Calculations on trigonal BaBi2CdMg (P3m1) with r2SCAN+rVV10 yield an electrons per atom (filled shells, Ba 5p) of 6.0, a band centre from the valence band top (filled shells, Ba 5p) of -13.95 eV, an electrons per atom (filled shells, Cd 4d) of 10, a band centre from the valence band top (filled shells, Cd 4d) of -9.00 eV, an electrons per atom (filled shells, Bi 6s) of 1.8 and a band centre from the valence band top (filled shells, Bi 6s) of -10.69 eV. Calculations on orthorhombic NiPu2S5Zr (Cmc21) with r2SCAN yield an electrons per atom (filled shells, Ni 3d) of 8.8, a band centre from the Fermi level (filled shells, Ni 3d) of -1.87 eV, an electrons per atom (filled shells, Pu 6d) of 2.1, an electrons per atom (filled shells, Pu 5f) of 5.4, a band centre from the Fermi level (filled shells, Pu 5f) of -1.03 eV and an electrons per atom (filled shells, Zr 4d) of 2.8.